DFT results

Calculations on C$_2$H$_4$ adsorbed on TiN(111) with O occupying all sites of the next N layer (intact molecule, surface coverage 1.08 nm^-2) with r2SCAN+rVV10 (remark: an idealized termination) yield a minimum nonbonded C(ads)···Ti(surf) distance of 3.82 Å, a largest-magnitude change in C-C bond length on adsorption (signed) of 0.001 Å and a largest-magnitude change in C-H bond length on adsorption (signed) of 0.001 Å.